{"compound": "Al2O2Se", "space_group": "Cmc21", "method": "HSE06", "calculated Eg [eV]": 3.02}